Computed values

| crystal | space group | method | result |
|---|---|---|---|
| Cl6 Ni1 Pb2 | P2_1/c, No. 14 | r2SCAN+U+rVV10 | formation energy -1.26 eV/atom |
| ordered Ta2.5Nb2.5Mo | C2/m, No. 12 | DFT-r2SCAN | Ta 5d PDOS at EF (states/eV/Ta atom) 0.95; Nb 4d PDOS at EF (states/eV/Nb atom) 1.03; Mo 4d PDOS at EF (states/eV/Mo atom) 0.82 |
| Co1 Fe5 Ge6 | P2/m, No. 10 | DFT-r2SCAN | Fe 3d PDOS at EF (states/eV/Fe atom) 0.63; Co 3d PDOS at EF (states/eV/Co atom) 0.70; Ge 4s PDOS at EF (states/eV/Ge atom) 0.027; Ge 4p PDOS at EF (states/eV/Ge atom) 0.21 |
| Mo1 Si4 V1 | C2/m, No. 12 | DFT-r2SCAN | elastic tensor component C11 493 GPa; elastic tensor component C12 107 GPa; elastic tensor component C13 59.7 GPa; elastic tensor component C22 316 GPa; elastic tensor component C23 157 GPa; elastic tensor component C33 372 GPa |
| MgCu6Ge2 | P4/mmm | DFT-r2SCAN | shortest Cu–Ge distance 2.38 Å; distance between nearest copper atoms 2.49 Å; shortest Mg–Ge distance 3.06 Å |
| Ag1 In4 Pd2 Rh1 | R-3m, No. 166 | DFT-r2SCAN | 4d orbital population per Rh atom (occupied states) 8.6; centroid of the occupied Rh 4d PDOS (EF = 0) -2.31 eV; 4d orbital population per Pd atom (occupied states) 9.4; centroid of the occupied Pd 4d PDOS (EF = 0) -3.39 eV; 4d orbital population per Ag atom (occupied states) 9.8; centroid of the occupied Ag 4d PDOS (EF = 0) -5.76 eV |
| Cl1 La1 O4 Te1 | C2/m, No. 12 | DFT-r2SCAN | calculated smallest direct gap including spin–orbit coupling (SOC) 2.78 eV |
| Cr2 Pd9 V1 | P4/mmm, No. 123 | DFT-r2SCAN | N(EF) 1.03 per eV per atom |
| CrVMoO7 | P-1 | r2SCAN+U | electric field gradient Vzz at Cr -1.08 ×10²¹ V/m²; EFG asymmetry parameter η at the Cr site 0.84; abs(CQ) for Cr 3.91 MHz; highest NQR transition frequency for Cr 2.17 MHz; electric field gradient Vzz at V -2.15 ×10²¹ V/m²; EFG asymmetry parameter η at the V site 0.74 |
| Co1 Ir1 Ru1 | Cmcm, No. 63 | DFT-r2SCAN | net magnetic moment μ 0.00 μ_B/atom |
| Ba2 O5 Se1 | I4mm, No. 107 | DFT-r2SCAN | electric field gradient Vzz at Ba 6.36 ×10²¹ V/m²; EFG asymmetry parameter η at the Ba site 0.48; abs(CQ) for Ba 36.3 MHz; highest NQR transition frequency for Ba 18.9 MHz; electric field gradient Vzz at Se -0.30 ×10²¹ V/m²; EFG asymmetry parameter η at the Se site 0.00 |
| Cu2 Ga1 S3 | Cc, No. 9 | DFT-r2SCAN | average Cu Bader charge 0.61 e; average Ga Bader charge 1.29 e; average S Bader charge -0.84 e |
| Al1 Ba2 In1 O5 | P6_3/mmc, No. 194 | DFT-r2SCAN | theoretical density 5.61 g/cm3 |
| Ca1 O8 P2 V1 | C2/m, No. 12 | r2SCAN+U | elastic tensor component C11 135 GPa; elastic tensor component C12 62.5 GPa; elastic tensor component C13 32.4 GPa; elastic tensor component C22 249 GPa; elastic tensor component C23 65.6 GPa; elastic tensor component C33 122 GPa |
| ordered ZnGa0.8Al0.2 | Pmmn, No. 59 | DFT-r2SCAN | reflectivity (450 nm) 85 %; reflectivity (550 nm) 85 %; reflectivity (633 nm) 85 %; reflectivity (650 nm) 85 % |
| C4 Ca1 Co3 O12 | P1, No. 1 | r2SCAN+U | elastic tensor component C11 224 GPa; elastic tensor component C12 89.1 GPa; elastic tensor component C13 84.9 GPa; elastic tensor component C22 201 GPa; elastic tensor component C23 88.1 GPa; elastic tensor component C33 182 GPa |
| Ag1 Cl6 Cs2 Ni1 | I4/mmm, No. 139 | r2SCAN+U+rVV10 | net magnetic moment μ 0.10 μ_B/atom |
| Ag5 Pt1 | Cmmm, No. 65 | DFT-r2SCAN | CIELAB lightness 82; CIE 1976 a* coordinate 3; b* value 4; CIELAB chroma C* 5 |
| F6 Mo1 Rb1 Tl2 | P2_1/c, No. 14 | r2SCAN+U | 4p orbital population per Rb atom (occupied states) 5.9; band center ε_4p − E_VBM of occupied Rb states -9.71 eV; 6s orbital population per Tl atom (occupied states) 1.9; band center ε_6s − E_VBM of occupied Tl states -3.55 eV; 6p orbital population per Tl atom (occupied states) 0.4; band center ε_6p − E_VBM of occupied Tl states -4.22 eV |
| Ba1 Ca1 Cl8 Sr2 | Pmmm, No. 47 | r2SCAN + spin-orbit coupling | valence-band spin splitting 0.00 meV; k-linear spin-splitting coefficient of the valence band 0.00 eV Å; spin splitting ΔCB 0.00 meV; CB spin-splitting coefficient α 0.00 eV Å |
| Cr2FeIr8 | C2/m | DFT-r2SCAN | plasma energy 3.01 eV; root-mean-square Fermi velocity 2.47 ×10⁵ m/s; interconnect figure of merit ρλ 14.5 ×10⁻¹⁶ Ω m²; lowest plasma frequency ωp 2.60 eV; largest principal plasma frequency 3.40 eV; figure of merit ρλ along the optimal transport axis 11.3 ×10⁻¹⁶ Ω m² |
| Cs4 Fe1 O5 Rb2 Zn1 | Cm, No. 8 | r2SCAN+U | m*h (∥ [101]) 15 mₑ |
| β′-Mg9Si5 | - | DFT-HSE06 | Nv at 300 K 7.5e+18 cm⁻³ |
| O6 Sc2 Sr3 | I4/mmm, No. 139 | GW (G0W0@r2SCAN) | calculated direct band gap 4.67 eV; Z factor at the valence band edge 0.76; Z(CBM) 0.83; bandgap calculated with spin–orbit coupling (SOC) 4.67 eV; calculated smallest direct gap including spin–orbit coupling (SOC) 4.67 eV |